First-principles data

TlInSe2 (100)/KNdTe2 (0001) stack
functional: r2SCAN+rVV10
work of separation (WoS): 0.248 J m-2
minimum interfacial distance: 3.29 Å
potential step due to the interface dipole: 2.07 eV